DFT results

[GGA-PBEsol] AlZn₂ (space group P6₃/mmc): Allen–Dynes logarithmic average frequency = 15.4 meV, defect-free London length λL = 29 nm, coherence length ξ of the defect-free superconductor = 4135 nm, λ⟨ω²⟩ = 175 meV²
[r2SCAN, from the Fermi surface] AuYSi (space group P6₃/mmc): ⟨ħω_p⟩ = 3.58 eV